crystal & symmetry & system & theory & remark & net magnetization [Bohr magnetons per atom] \\
\hline
VHgTl4O5 & Cmcm, orthorhombic & - & r²SCAN & - & 0.00 \\
VNbO4 & I-4m2 & -1% biaxial strain in the (001) plane & GGA-PBE & - & 0.31 \\
lanthanum vanadium trioxide (LaVO3) & Pm-3m, cubic & - & LDA & not the ground state; doubtful & 0.00 \\
MnCo2Fe3 & P4/mmm, tetragonal & - & optB88-vdW & - & 1.96 \\